HSEsol run on NiWP2(10-10) surface [P63/mmc], film 14.4 angstroms in thickness finished: WF = 5.12 eV